DFT results

According to DD-PBE0 on HSE06 geometries, the Tc_Ti defect in rutile titania (space group P4_2/mnm, no. 136) (charge +1, spin 1, about C2 symmetry, nucleus: Tc with 6 O at 1.85 to 2.04 Å, part of the defect and with the most spin) (remark: not checked against measurements) has a quadrupole coupling constant CQ of ⁹⁹Tc of 28.7 MHz.
According to r²SCAN on HSE06 geometries, Tc on Sn's site in rutile SnO2 (space group P42/mnm) (charge +1, spin 1, about C2h symmetry, nucleus: Tc with 6 O at 1.94 to 1.99 Å, part of the defect and with the most spin) (remark: not checked against measurements) has a quadrupole coupling constant CQ of ⁹⁹Tc of 45.8 MHz.
According to r²SCAN on HSE06 geometries, the Tc_Mg defect in magnesia (MgO) (charge +3, spin 1, about D4h symmetry, nucleus: Tc with 6 O at 1.93 to 2.01 Å, part of the defect and with the most spin) (remark: not checked against measurements) has a quadrupole coupling constant CQ of ⁹⁹Tc of 30.3 MHz.